intermetallic LaYAl₂ (110) surface (space group P4/mmm, tetragonal), film thickness 20.6 Å; hybrid DFT (HSE06); DOS near EF (about ±0.2 eV): 0.366 states/eV per atom
Cs4BeP2 (space group R-3m); DFT-PBEsol; cell volume per atom: 38.6 Å³/atom
ruthenium monoboride (010) surface (space group Immm, orthorhombic), film thickness 7.4 Å; DFT-PBEsol; DOS near EF (about ±0.2 eV): 0.615 states/eV per atom
potassium barium bismuth oxide KBa₂BiO (space group C2/m, monoclinic); DFT-PBEsol; cell volume per atom: 30.4 Å³/atom
Ge₂SnTe₄ (space group P1̄, triclinic); optB86b-vdW; DOS near EF (about ±0.4 eV): 0.400 states/eV per atom
intermetallic Sr₄AuGa (space group P4/mmm, tetragonal); vdW-DF-C09; calculated VBM–CBM gap: 0.00 eV
intermetallic CoCu (112̄0) surface (space group R3̄m, rhombohedral), film thickness 3.7 Å; DFT (r2SCAN); net spin moment: 0.96 μB/atom
alpha-cristobalite GeO2 (space group P41212), (100) surface, 7.5 Å film; TM; ionization potential: 7.65 eV